Calculated properties

With r2SCAN meta-GGA, we obtain for PtMo (Pmma, orthorhombic) (-1% uniaxial deformation along [001]) a computed energy band gap of 0.00 eV.
Calculations on LiYSn2 (I4/mmm) with DFT (PBEsol) yield a cell volume per atom of 23.2 Å³ per atom.
With PET-OMat-S (machine-learned potential), we obtain for Ni$_{2}$YGeAs (I4mm, tetragonal) a cell volume per atom of 16.1 Å³ per atom.
With PET-OMat-S (machine-learned potential), we obtain for In2Al3As3P2 (Imm2) (remark: without LO-TO splitting) a highest Γ-point phonon frequency of 405 cm^-1.
Calculations on AgLa$_{5}$S$_{8}$ (F$\bar{4}$3m, cubic) with DFT (PBEsol) yield a harmonic average of the effective mass of holes over crystal directions of 2.168 m_e, a G$_{VRH}$ of 11.95 GPa, a Young's modulus E in the Hill approximation of 33.34 GPa, a stiffness matrix element C11 of 64.50 GPa and a stiffness matrix element C12 of 47.38 GPa.
Calculations on Ti8CO (Fm-3m) with DFT (PBEsol) yield a polycrystalline longitudinal sound velocity of 7.557 km s⁻¹, a polycrystalline transverse sound velocity of 4.214 km s⁻¹ and a Debye temperature from elastic constants of 576.4 K.
With MS2, we obtain for PtRh$_{2}$Cu$_{3}$ (P3m1, trigonal) a cell volume per atom of 12.8 Å³ per atom.
With DFT-LDA, we obtain for CuNi$_{2}$Pt$_{3}$ (P4/mmm, tetragonal) a near-Fermi-level density of states (DOS, window half-width ≈ 0.2 eV) of 1.456 states/eV per atom, a spin polarization near E$_{F}$ of -16.48 % and a maximum atom-resolved spin moment of 0.474 Bohr magnetons.
With SevenNet-0 (machine-learned potential), we obtain for HfSc$_{2}$Te$_{4}$ (Cmmm, orthorhombic) (remark: without LO-TO splitting) a highest Γ-point phonon frequency of 202 cm^-1.
With r2SCAN meta-GGA, we obtain for NbB$_{4}$ (Immm, orthorhombic) an E$_{form}$ of -0.09 eV per atom.
With DFT-LDA, we obtain for Hf2VS2Se3Te (Cm) a near-Fermi-level density of states (DOS, window half-width ≈ 0.4 eV) of 0.495 states/eV per atom, a spin polarization near E$_{F}$ of 26.81 % and a maximum atom-resolved spin moment of 1.136 Bohr magnetons.
Calculations on GaAlS3 (Cc) with PET-OMat-S (machine-learned potential) yield a cell volume per atom of 22.8 Å³ per atom.
With DFT (PBEsol), we obtain for MgRuPtAl (F-43m) an E$_{form}$ of -0.65 eV per atom.
Calculations on Ta$_{3}$Si$_{4}$ (I4/mmm, tetragonal) with PET-OMat-S (machine-learned potential) yield an E$_{form}$ of -0.34 eV per atom.
Calculations on LiNa$_{2}$ (Cmcm, orthorhombic) with DFT-LDA yield a cell volume per atom of 28.7 Å³ per atom.
Calculations on TaTiGe2Si2 (Amm2) with HSE06 hybrid DFT (remark: doubtful: it includes the strain energy of another functional's geometry) yield an E$_{form}$ of -0.29 eV per atom.
With MACE-MPA-0 (machine-learned potential), we obtain for K2H2S (C2/c) a bulk modulus B$_{0}$ of 21 GPa.
Calculations on GeAs$_{2}$S$_{4}$ (R$\bar{3}$m, rhombohedral) with optB86b-vdW yield a computed minimum direct energy gap of 0.906 eV.
Calculations on AuRb$_{4}$Br$_{3}$ (Cmmm, orthorhombic) with r²SCAN+D4 yield a relative permittivity ε$_{r}$ (electronic contribution, averaged over directions) of 2.690 and a static refractive index n(0) averaged over directions of 1.640.
With rVV10, we obtain for Sn$_{2}$Ge$_{2}$SSe$_{3}$ (Pm, monoclinic) (remark: without LO-TO splitting) a highest Γ-point phonon frequency of 231 cm^-1.
With r2SCAN meta-GGA, we obtain for GeSi$_{2}$ (I$\bar{4}$m2, tetragonal) (-3% (001) biaxial strain) a perpendicular strain ε$_{⊥}$ along the (001) normal of 2.152 %.
Calculations on L12 Pt3Ag (Pm-3m) (-1% uniaxial strain along [110]) with WC+SOC yield a Fermi velocity averaged over the Fermi surface of 3.626 10⁵ m/s.
Calculations on Fe$_{2}$GdSi$_{2}$ (I4/mmm, tetragonal) (lattice fixed to that of LaFe$_{2}$Si$_{2}$) with LDA (VWN) yield a computed energy band gap of 0.00 eV.
Calculations on MgPt$_{3}$O$_{6}$ (Cmmm, orthorhombic) with r2SCAN meta-GGA yield a cell volume per atom of 11.2 Å³ per atom.